According to PBEsol+D3(BJ), a sheet of 4H-PbI2 (P63mc) (2 layers) has a hole mass (harmonic mean over directions) of 2.147 m_e. According to PBEsol, ordered Na0.5Li0.5Ta0.5Nb0.5O3 (R3) has a hole mass (harmonic mean over directions) of 2.748 m_e and an energy of mixing from Li2TaNbO6 and Na2TaNbO6 in the R3 structure of 17.36 meV/atom. At the r²SCAN level, Al6 As1 P2 Sb3 (P31m) shows a hole mass (harmonic mean over directions) of 0.278 m_e, a shear modulus (Hill average) of 38.26 GPa, a Young's modulus (Hill average) of 96.33 GPa, a highest zone-centre vibration of the computed cell of 410.1 cm⁻¹ and an energy of mixing from Al2AsSb and Al2PSb in the P3m1 structure of -0.967 meV/atom. At the PBE level, Cd5 Pb1 S3 Se2 Te1 (Cm) (remark: doubtful) shows a hole mass (harmonic mean over directions) of 0.727 m_e. According to PBE+D3(BJ), Br1 Cu1 Te1 (Fddd) has a hole mass (harmonic mean over directions) of 1.285 m_e. At the LDA level, a two-dimensional crystal of Cl1 F4 Ge4 N1 (Cm) (thickness 1 layer) (remark: doubtful) shows a hole mass (harmonic mean over directions) of 2.096 m_e. According to PBE+D3(BJ), S1 Se1 W1 (P-3m1) has a hole mass (harmonic mean over directions) of 0.743 m_e. According to PBEsol, Cl6 Cs1 Rb1 Sn1 (F-43m) (remark: doubtful) has a hole mass (harmonic mean over directions) of 1.563 m_e.